Calculated properties

Compound; Symmetry; Case; Theory; Remark; Result
SnSTe; Imma; neutral vacant Te site, simulation box of 36 atoms; r2SCAN+rVV10; -; density of states within about 0.4 eV of the Fermi level 0.224 states/eV per atom
SrCa2Al; P4mm; -; rMS-RPBEl; doubtful: it includes the strain energy of another functional's geometry; energy of formation -0.04 eV per atom
Zr5Si4; P63/mcm; As dopant on a Si site (13-fold site), 1 in every 16 substituted; GGA-PBEsol; -; substitution energy -0.73 eV
YAlCO(11-20); R-3m; 8.6 Å thick layer; DFT-LDA; -; electron affinity 2.84 eV